{"formula": "cubic scandium(III) oxide", "sg": "Ia-3", "case": "defect pair of a vacant oxygen site and oxygen-site nitrogen, charge -1, atom: Sc with 1 N at 2.10 Å and 4 O at 2.12 to 2.20 Å, 2.1 Å from the defect", "xc": "HSE06 ΔSCF on r²SCAN geometries", "remark": "such values missed their lab check, which had only other elements", "Sc 2p XPS chemical shift vs. the equivalent site in the defect-free crystal [eV]": -1.98, "Sc 2p core-level shift with respect to the site-averaged pristine bulk value [eV]": -2.01}